an extra Zn atom in amorphous Al2O3, mean over cells' lowest sites; r2SCAN (remark: not checked against measurements; a learned potential made the glass); (2+/0) charge transition level above the VBM: 2.82 eV
the C11b MoSi2(110) / 11 atomic planes of Ta-terminated rock-salt TaN(111) / C11b MoSi2(110) junction, listed from the bottom up, matched at 3:7:3 surface cells, strained by up to 3.3%, each crystal's close-packed rows turned from the last one's by 19° then 19°; r2SCAN (remark: an idealized interface; a lower structure may exist); interlayer distance between the lower MoSi2 and TaN: 2.33 Å; closest Si-N approach between the lower MoSi2 and the TaN: 3.66 Å; closest Si-Ta approach between the lower MoSi2 and the TaN: 2.48 Å; closest Mo-N approach between the lower MoSi2 and the TaN: 3.73 Å; closest Mo-Ta approach between the lower MoSi2 and the TaN: 2.66 Å